With r2SCAN+rVV10, we obtain for the reaction [C2H2N3]H* + HfCp(NMe2)3 → [C2H2N3]Hf(C5H5)(NMe2)2* + HNMe2 (HfCp(NMe2)3 = (cyclopentadienyl)tris(dimethylamido)hafnium) at a full inhibitor layer of 1,2,4-triazole (bound by triazole → C2H3N3*; 3.8 per nm²), less one molecule per cell, on bare Ru(0001) (1.57 nm² cell) (remark: not checked against measurements; the separated products may be too high) an E(separated products) − E(separated reactants) of -0.53 eV. Calculations on the reaction MoO2F* → MoO2* + F* on Mo(110) with r2SCAN+rVV10//rev-vdW-DF2 (remark: this method puts whole depositions too far uphill) yield a ΔEr (each adsorbed species calculated separately) of 0.00 eV. Calculations on the reaction CH2CCCH2CHC* → CH2CCCHCHC* + H* on Ir(211) with r2SCAN+rVV10//rev-vdW-DF2 (remark: not checked against measurements) yield a ΔEr (each adsorbed species calculated separately) of -0.42 eV. Calculations on Al(CH3)Cl2* → Al(CH3)Cl* + Cl* on the Al-terminated Al3Ta(110) surface with RPBE//rev-vdW-DF2 (remark: this method puts whole depositions too far uphill) yield a ΔEr (each adsorbed species calculated separately) of 0.38 eV. Calculations on the reaction [C4H9S]* + HfI4 → I* + [C4H9S]HfI3 at a full inhibitor layer of butanethiol (bound by BuSH + OH* → C4H9S* + H2O; 3.3 per nm²), less one molecule per cell, on amorphous HfO2 with 6.7 OH per nm² (1.19 nm² cell) with HSE06-D3(BJ)//r2SCAN+rVV10 (remark: not checked against measurements; in the adsorbed product the ligand only bridges to the surface; one patch of a glass that a learned potential made) yield an adsorbed-product state energy with respect to the isolated reactants of -1.98 eV. With r2SCAN+rVV10, we obtain for the reaction [C2H5O]* + Mo(cht)(CO)3 → [C2H5O]Mo(cht)(CO)2* + CO (Mo(cht)(CO)3 = tricarbonyl(cycloheptatriene)molybdenum) at a full inhibitor layer of ethanol (bound by EtOH + OH* → C2H5O* + H2O; 5.4 per nm²) on a-Al2O3 slab with 7.2 surface OH per nm² (1.11 nm² cell) (remark: not checked against measurements; one patch of a glass that a learned potential made; the slab has a lower form) an adsorbed-product state energy with respect to the isolated reactants of 1.24 eV. With HSE06-D3(BJ)//r2SCAN+rVV10, we obtain for the reaction O-H* + Mo(PhEt)2 → O-Mo(PhEt)(PhEt·H)* (Mo(PhEt)2 = bis(ethylbenzene)molybdenum) at a full inhibitor layer of acetic acid (bound by AcOH + OH* → C2H3O2* + H2O; 3.4 per nm²), less one molecule per cell, on a-SiO2 slab with 4.1 surface OH per nm² (1.45 nm² cell) (remark: not checked against measurements; one patch of a glass that a learned potential made; the slab has a lower form) an adsorbed-product state energy with respect to the isolated reactants of 0.89 eV. With r2SCAN+rVV10//rev-vdW-DF2, we obtain for CH2C* → CHC* + H* on Rh(111) precovered with 6.0 CO/nm² (1.01 nm² cell) (remark: not checked against measurements; the slab's lower magnetic state isn't used) a ΔEr (each adsorbed species calculated separately) of 0.51 eV. With optB88-vdW//rev-vdW-DF2, we obtain for CH3CH(CH3)OH* dissociation to CH3CH(CH2)OH* + H* at the (111) surface of copper (remark: not checked against measurements) a ΔEr (each adsorbed species calculated separately) of 0.88 eV.